First-principles data

Crystal & Symmetry & Method & Remark & Magnetization M [μ_B/atom] \\
\hline
Pd$_8$Y$_2$Si$_3$As$_2$ & Cmce & r²SCAN & - & 0.00 \\
SnNiP$_2$S$_6$ & R3 & r2SCAN+rVV10 & - & 0.00 \\
LiPa3O8 & P-6 & r²SCAN & - & 0.00 \\
Mo$_4$O$_{11}$ & R$\bar{3}$m & r2SCAN+rVV10 & the magnetic order is undecided & 0.04 \\
Au$_2$TbLa$_2$As$_4$ & P4/nmm & r²SCAN & 4f moments left out & 0.00 \\
GeSeF2 & Pna21 & HSE06 & - & 0.00 \\
Nb$_8$AsS & P4mm & r²SCAN & - & 0.00 \\
AlNb$_3$P$_6$O$_{24}$ & R3 & r²SCAN & - & 0.00 \\
LiKO & P4/nmm & r2SCAN+rVV10 & - & 0.00 \\
AlNiSi & P3m1 & r²SCAN & - & 0.00 \\
Ir$_2$CaNaO$_6$ & Pmmn & r²SCAN & the magnetic order is undecided & 0.24 \\
Nb$_3$Pb$_2$AgO$_{10}$ & I4$_1$/amd & r²SCAN & - & 0.00 \\
SnBe$_2$GeP$_4$ & I$\bar{4}$ & r2SCAN+rVV10 & - & 0.00 \\
Ta$_3$Cd$_4$SbO$_{14}$ & Pmma & r²SCAN & - & 0.00 \\
Hf26O49Se3 & P1 & r²SCAN & - & 0.00 \\
TaCu$_2$AgTe$_2$S$_2$ & Cmm2 & r²SCAN & - & 0.00 \\
Ti$_{20}$Li$_9$N$_{30}$ & C2/m & r²SCAN & - & 0.00 \\
ZrTe & P-6m2 & r²SCAN & - & 0.00 \\
AlTe (aluminum monotelluride) & R$\bar{3}$m & HSE06+D3 & - & 0.00 \\
SrKSiTe$_3$ & Cmcm & r²SCAN & - & 0.00 \\
Ta12InGa3C8Sb & P3m1 & r²SCAN & - & 0.00 \\
Sn$_2$Ti & P6$_2$22 & HSE06 & - & 0.00 \\
WO$_3$ (tungsten trioxide) & Cc & r2SCAN+U & - & 0.00 \\
ZnCdPt$_2$Ba$_2$ & P$\bar{4}$m2 & r²SCAN & - & 0.00 \\